{"compound": "hexagonal BaAu₅", "space_group": "P6/mmm", "system": "r2SCAN structure", "method": "DFT-PBEsol", "a-axis ρ₀λ figure of merit in the constant-mean-free-path approximation [×10⁻¹⁶ Ω m²]": 16.5, "c-axis ρ₀λ figure of merit in the constant-mean-free-path approximation [×10⁻¹⁶ Ω m²]": 9.41, "resistivity-mean free path product ρλ in the constant-λ approximation (from the orientationally averaged conductivity) [×10⁻¹⁶ Ω m²]": 13.2}
{"compound": "OH-covered monoclinic HfO₂(1̄11) (2.3 terminal OH nm⁻², 2.3 bridging OH nm⁻²)", "system": "band of the O-H stretch of weakly hydrogen-bonded OH bonded to two Hf (one mode per cell) at the reacting site after the step O-H* + HfI4 → O-HfI3* + HI, 1.3 nm² cell", "method": "DFT-PBEsol", "remark": "not checked against measurements; the product may have lower forms; rough, from few k-points", "integrated IR absorption intensity per cell, summed over both in-plane polarisations [km/mol]": 150}
{"compound": "Si(100)-(2×1) passivated with one H per dimer atom (two per dimer)", "system": "etch step (*Si)Si(OH)3 + HF(g) → *SiH + SiF(OH)3(g) (HF breaking the last Si-Si back bond; once the site has reacted with 2 H2O), 1.18 nm² cell", "method": "transition-state theory on rev-vdW-DF2//r2SCAN+rVV10", "remark": "r2SCAN+rVV10 missed its lab check on barriers", "log10 r (r in s⁻¹ per free site) from the gas phase at 1 Torr, 25 °C": -12.9, "log10 r (r in s⁻¹ per free site) from the gas phase at 1 Torr, 250 °C": -6.2, "log10 r (r in s⁻¹ per free site) from the gas phase at 1 Torr, 600 °C": -2.5, "log10 of the unimolecular rate constant in s⁻¹ at 25 °C, adsorbed state to transition state": -9.6, "log10 of the unimolecular rate constant in s⁻¹ at 250 °C, adsorbed state to transition state": -0.1, "log10 of the unimolecular rate constant in s⁻¹ at 600 °C, adsorbed state to transition state": 5.0}
{"compound": "a bilayer of α-In2Se3 (fourfold side down) on α-In2Se3 (fourfold side up) sliding from AcBbA BcCaB to AcBbA CaAbC stacking", "system": "at +2% biaxial strain, sites lettered from the bottom, anions in capitals", "method": "DFT (LDA)", "remark": "not checked against measurements; a layer's own planes slip at some shifts, so it may keep its form only by symmetry; a change to the β form may be easier than sliding", "activation energy for interlayer sliding [meV per unit cell]": 25.73, "areal sliding energy barrier [meV Å⁻²]": 1.801}